Calculations on AlOCl in Pmmn with PET-OMAD-S+D3(BJ) (machine-learned potential) yield a Hill-averaged shear modulus GH of 43.30 GPa, a VRH-averaged elastic modulus E of 104.0 GPa and a Voigt-Reuss-Hill Poisson ratio ν_VRH of 0.201.